Calculated properties

- VWCrMn (No. 216): r2SCAN 11 component of the elastic stiffness tensor in Voigt notation 427 GPa, 12 component of the elastic stiffness tensor in Voigt notation 78.6 GPa, 44 component of the elastic stiffness tensor in Voigt notation 108 GPa
- Ni3Pt4Al (No. 139): r2SCAN (remark: metallic, and in good metals electrons carry most of the heat) electronic thermal conductivity at room temperature from the Wiedemann–Franz law (PBEsol) 43 W m⁻¹ K⁻¹, B/G ratio 2.42, speed of longitudinal sound waves 4.75 km s⁻¹, v_t 2.45 km s⁻¹, v_m 2.74 km s⁻¹, Debye characteristic temperature 344 K, amorphous limit of the lattice thermal conductivity 0.95 W m⁻¹ K⁻¹
- ZnSnP4O12 (No. 15): r2SCAN n-type DOS effective mass 3.4 m₀, effective DOS N_c (T = 300 K) 1.6e+20 cm^-3, energy distance from the lowest conduction band to the next 0.31 eV, m_h* 1.6 m₀, hole DOS effective mass 1.6 m₀, effective density of states in the valence band at room temperature 4.9e+19 cm^-3
- SrNiGa2 (No. 63): r2SCAN strontium 4d density of states at the Fermi energy per eV per strontium atom 0.43, nickel 3d density of states at the Fermi energy per eV per nickel atom 0.46, gallium 4s density of states at the Fermi energy per eV per gallium atom 0.046, gallium 4p density of states at the Fermi energy per eV per gallium atom 0.41
- CeNiSb2 (No. 11): r2SCAN average atomic basin volume of cerium from Bader analysis 21.4 Å^3, average atomic basin volume of nickel from Bader analysis 14.3 Å^3, average atomic basin volume of antimony from Bader analysis 29.5 Å^3
- Ga2O(PO4) (P-1): r2SCAN 45 component of the elastic stiffness tensor in Voigt notation 2.2 GPa, 46 component of the elastic stiffness tensor in Voigt notation -12.9 GPa, 56 component of the elastic stiffness tensor in Voigt notation -8.2 GPa
- SrMg2ReN4 (No. 31): r2SCAN c-axis hole mass m_h,c 3.1 m₀, effective hole mass parallel to a 4.1 m₀, hole mass along the b-axis 7.5 m₀
- BiCuO2 (No. 194): r2SCAN shifted to the HSE06 gap + SOC long-wavelength refractive index 2.45, ion-clamped dielectric constant 6.00, real part of the complex refractive index at 589 nm 2.69, Δn(λ → ∞) 0.166, Δn at 589 nm 0.247, photon energy at which the direct absorption coefficient reaches 1 μm⁻¹ 2.33 eV
- Ca2CoIr3 (No. 166): r2SCAN magnitude of the spin contribution to the cobalt magnetic moment in the presence of SOC 1.61 μ_B, magnitude of the spin contribution to the iridium magnetic moment in the presence of SOC 0.08 μ_B, spin contribution to the total magnetic moment with SOC 1.56 μB per formula unit
- Ti10CoSb5 (I422): r2SCAN density of states at the Fermi level 0.76 per eV per atom
- ScFe2C2 (No. 70): r2SCAN crystallographic density D_x 5.83 g cm⁻³
- Na2Al2SnS6 (No. 12): r2SCAN n-type DOS effective mass 2.1 m₀, effective DOS N_c (T = 300 K) 7.4e+19 cm^-3, energy distance from the lowest conduction band to the next 1.54 eV, m_h* 0.72 m₀, hole DOS effective mass 4.7 m₀, effective density of states in the valence band at room temperature 2.6e+20 cm^-3